Calculated properties

Th diffusion along the Σ3 (111)[1-10] symmetric tilt grain boundary in fcc Ir
functional: RPBE
remark: the same calculation in r2SCAN missed its lab check
energy change on segregation from the lowest-energy site in bulk Ir (negative if energetically favourable): -0.18 eV

V_Si near the interface of HfO2 over SiO2 on Si(110), at a depth of 2.8 Å in the Si from interface 1, between its upper (110) surface and SiO2, site bound to 4 Si
functional: HSE06
remark: one site in one model; one charge is only metastable; includes a wider rearrangement of the stack; this method missed its lab check; includes rebonding
vertical trap level E_T − E_V(Si) for charge +1 → 0: 0.67 eV
E(q = 0, geometry of q = +1) − E(q = 0, relaxed geometry): 0.98 eV
ΔQ = (Σ m_i ΔR_i²)^½ between charge states +1 and 0: 20.4 amu^½ Å

pristine Ru(0001), ordered monolayer of the alcohol C10H5F17O (R-OH → RO* + ½ H2, R = 1H,1H,2H,2H-perfluorodecyl), grafting density 3.17 molecules/nm², 2 per simulation cell
functional: optB88-vdW on rev-vdW-DF2 geometries
remark: this kind of calculation missed its lab check; such changes were mostly too negative; noisy by about 0.05 eV
work-function modification Δϕ due to the coating: 0.07 eV

the reaction Ni(EtCp)2* → Ni(EtCp)* + (EtCp)* on Ni/Si-terminated NiSi(111) precovered with 2.6 N(CH3)2 per nm², 1.54 nm² cell
functional: r2SCAN+rVV10//rev-vdW-DF2
remark: the same calculation in rev-vdW-DF2 missed its lab check on clean surfaces' barriers; a lower path may have been missed; only an estimate, as no saddle converged
forward activation barrier from the adsorbed reactant: 1.22 eV

c-indium(III) oxide, Os at the In position (Os(In)), on In bonded to 6 O at 2.18 Å on average, magnetization 2 μB per cell at charge +3 and 3 μB per cell at charge +2, not the lowest-energy form at charge +3
functional: DD-r2SCAN + one-dimensional multiphonon theory with HSE06 coupling
remark: from an extrapolated curve; other routes probably dominate; such values missed their lab check badly, and real capture can be far faster
direct NMP electron capture cross section, 300 K, charge state +3: 5.2e-24 cm²

CH3OH(a) → CH2OH(a) + H(a) on the Mo(110) surface with a preadsorbed oxygen density of 10.7 atoms/nm², surface cell area 1.12 nm²
functional: harmonic transition-state theory on rev-vdW-DF2
remark: this method missed its lab check on clean surfaces' barriers; the layer rearranges into a lower form than its reference; the layer has a lower arrangement that the search missed
log10 of the reverse rate constant in s⁻¹ at 300 °C, per site at unit coverages: 4.2

3C-SiC (F-43m), Al on Si's site next to P on Si's site, in its lowest form at each charge
functional: DD-r2SCAN
remark: not checked against measurements
relaxation volume of the defect with charge 0: 0.9 Å3
min. slope of formation energy vs. (001) biaxial tensile strain across orientational variants of the defect, charge 0: -26 meV/%
upper bound over defect orientations of the formation energy change per unit tensile biaxial strain in the (001) plane, defect charge 0: -14 meV/%
lowest slope of formation energy vs. tensile strain among defect orientations, uniaxial stress along [110], charge 0: -17 meV/%
maximum ∂E_form/∂ε over orientations, uniaxial tension along [110] with lateral relaxation, charge state 0: -7 meV/%

gaseous Mo(EtCp)2, name: bis(ethylcyclopentadienyl)molybdenum
functional: B2GP-PLYP-D3(BJ)//ωB97X-D3(BJ)
remark: this method's mean absolute error is over its lab check's limit
adiabatic EA: 0.79 eV

W (tungsten) (Im-3m, #229), (411) surface plane, off-cut from (211), not reconstructed
functional: PBEsol
remark: not checked against measurements
surface energy σ: 4.12 J m⁻²
expt.: W (Im-3m): mean surface energy = 3 J/m²

otherwise H-passivated C(110) diamond surface, reaction H(g) + SiH2Cl* → SiH2* + HCl(g) (abstraction by a radical) at a surface C atom, co-adsorbed H on an adjacent C, slab supercell with 1.07 nm² surface area per side
functional: HSE06-D3(BJ)//r2SCAN+rVV10
remark: r2SCAN+rVV10 missed its lab check on barriers
activation energy with respect to the adsorbed reactant: 0.45 eV
E_TS relative to separated reactants: 0.42 eV
reverse activation energy from the adsorbed products: 0.59 eV
overall reaction barrier, maximum energy rise from any state to a subsequent state, including product desorption: 0.45 eV

amorphous In-Ga-Zn-O (In:Ga:Zn = 1:3:2), In atom (bonded to 5 O at 2.02 to 2.59 Å), defect-free, melt-quenched sample 6
functional: r2SCAN
remark: such values missed their lab check, which had only other elements; a learned potential made the glass
indium-115 quadrupolar coupling C_Q: -237 MHz
quadrupole asymmetry parameter η: 0.42

rutile SnO2 (P42/mnm), Fe on Sn's site, charge -1, 5 unpaired electrons, no free-carrier scattering, averaged over directions
functional: HSE06 (partly with r2SCAN force constants) + T-matrix and Boltzmann transport
remark: the same calculation in r2SCAN missed its lab check on dopants that give free carriers; the defect's scattering is probably a little low; leaves out scattering by the defect's spin or reorientation
threshold defect concentration (10% decrease in lattice thermal conductivity κ_lat, 300 K): 1.3e+20 cm^-3

amorphous Al2O3 on amorphous InGa3Zn2O8, model's only O atom bonded to two Al, one Ga and one In in the amorphous Al2O3 in a stack
functional: PBEsol on HSE06 geometries
remark: atoms' shifts narrowly missed their lab check; one small model of the interface
initial-state O 1s core-level shift relative to the mean line inside amorphous Al2O3: 0.62 eV

monoclinic zirconium dioxide, La-Hf pair (La(Zr)–Hf(Zr)), charge 0, spin 1/2, about C1 symmetry, nucleus: O with 1 O at 2.11 Å, 3 Zr at 2.21 to 2.25 Å and 1 Hf at 2.50 Å, 2.11 Å from the atom with the most spin
functional: HSE06
remark: a lower, rearranged state exists
¹⁷O Fermi contact term: -74.4 MHz
electron–nuclear dipolar coupling constant T for ¹⁷O (A∥ = A_iso + 2T): -76.2 MHz
electric quadrupole interaction constant eQV_zz/h of O-17: -7.48 MHz
η: 0.04
spin-up minus spin-down electron count in the atom's Voronoi cell: 0.471 electrons
l = 0 projected spin population in the atom's PAW sphere: 0.012 electrons

amorphous TiO2, reaction Ti-O + CH3OH → Ti-OCH3 + H-O of one molecule with one Ti-O bond, at one 1.93 Å bond picked for a low product, with the attacked Ti bonded to 5 O, and the leaving O to 2 Ti at an angle of 155° to the bond
functional: r2SCAN on r2SCAN+rVV10 geometries
remark: barely checked against measurements; a learned potential made the glass; other bonds change too; probably about 0.2 eV too low, to judge by coupled cluster on molecules; the search is unsure in glasses with a metal; the attacked bond doesn't fully break
ΔE‡ relative to the molecule's lowest minimum beside the bond: 1.35 eV

bare (100) surface of TiN, ordered monolayer of the sulfonic acid C4H10O3S (R-SO3H → RSO3* + ½ H2, R = butyl), grafting density 3.74 molecules/nm², 1 per simulation cell
functional: r2SCAN+rVV10 on rev-vdW-DF2 geometries
remark: not checked against measurements
ΔE_rxn per molecule (vs uncoated surface + gas, negative if favourable): -3.19 eV
bare-substrate work function: 2.79 eV

a-InGaO (In:Ga = 3:1), In atom (neighbours O at 2.07, 2.11, 2.16 and 2.20 Å; H at 1.79 Å; nearest metal In at 3.36 Å; 1.79 Å from the defect) at interstitial H (charge -1; as H on metal; nearest metals In at 1.8 Å, In at 1.9 Å, In at 3.0 Å, In at 3.1 Å and In at 3.1 Å)
functional: r2SCAN
remark: not checked against measurements; a learned potential made the glass; usually not the lowest form at this charge; without the cell's charged background, about 0.2 eV higher per unit of positive charge; with the core hole its sign may differ
In 1s binding energy shift in the initial-state approximation, relative to the In mean in the pristine film: 0.08 eV
In 1s BE shift (initial state only, same atom, defective minus pristine): -0.18 eV

Si–H bond-breaking reaction of silicon with HF in aqueous media (cluster model: Si(SiH3)3–H), associative pathway, 6 additional explicit waters, etchant concentration 1 mol/L
functional: ωB97M-V/C-PCM//B3LYP-D4
remark: this method missed its lab check
activation free energy at 25 °C (largest rise from the reactants or any earlier minimum): 107.9 kJ mol⁻¹
log10 of the pseudo-first-order Eyring rate constant per bond in s⁻¹ at 25 °C and 1 mol/L etchant: -6.1

boron adatom on a free-standing trigonal-prismatic (2H) MoTe2 monolayer
functional: r2SCAN+rVV10 + SOC
remark: the same atoms are lower as another defect; such values missed their lab check
charge-state transition level (1+/0) referenced to the VBM: 0.46 eV
charge-state transition level (1+/0) under the CBM: 0.57 eV
(+1/0) charge transition level relative to the vacuum level: -4.48 eV
charge-state transition level (0/1-) referenced to the VBM: 1.12 eV
charge-state transition level (0/1-) under the CBM: -0.08 eV
(0/-1) charge transition level relative to the vacuum level: -3.83 eV

MoSi2 (I4/mmm), Pd migration by the vacancy mechanism, on Mo's site, paired with a vacancy of Mo, rich limits set by the pure elements or spontaneous vacancies, ignoring other compounds
functional: RPBE on r2SCAN geometries
remark: the same calculation in r2SCAN missed its lab check; may not be converged with the cell's size; an upper bound; diffusion in real samples may be far faster
Mo-rich activation energy for diffusion via equilibrium vacancies: 9.12 eV
Si-rich activation energy for diffusion via equilibrium vacancies: 7.74 eV

Ge on the Cu site at the (112)[1-10] symmetric tilt grain boundary in θ-CuAl2, 1 solute atom per 0.83 nm²
functional: PBEsol
remark: not checked against measurements
lowest segregation energy, referenced to a substitutional site in bulk CuAl2 (negative values favour segregation): -0.02 eV

amorphous phase of Nb2O5, reaction Nb-O + NH3 → Nb-NH2 + H-O of one molecule with one Nb-O bond, one scissile bond of 3.39 Å selected for a low-lying transition state, with 5 O around the target Nb and 2 Nb around the leaving O, whose other bonds are at 113° and 134° to it
functional: r2SCAN+rVV10
remark: a learned potential made the glass; other bonds change too; counted from a lower form of the glass
zero-point energy correction to the pre-reaction complex energy (relative to the free gas and the empty glass): 0.15 eV

pristine Ta(110), ordered monolayer of the carboxylic acid C8H8O2 (R-COOH → RCOO* + ½ H2, R = benzyl), grafting density 3.72 molecules/nm², 2 per simulation cell
functional: rev-vdW-DF2
remark: a carboxylate has bent over, and binds through its carbon too
mean number of adsorbate–substrate bonds: 7.5 per molecule
mean O_ads–Ta_surf bond length: 2.18 angstrom
mean C_ads–Ta_surf bond length: 2.53 angstrom

Mn segregant at the O-terminated Rh(111)/SiO2(0001) coincidence interface (SiO2 as α-quartz), most stable site, solute coverage 1 atom per 0.81 nm², 13:4 coincidence cell, 13.9° rotation, SiO2 strained -1.5% and -1.5%
functional: r2SCAN
remark: an idealized interface, with no sites tried inside the SiO2
q_Bader of the Mn solute: 1.59 e
Hirshfeld-projected local moment on the Mn impurity atom: 3.29 μB
Voronoi volume of the Mn solute: 11.0 Å3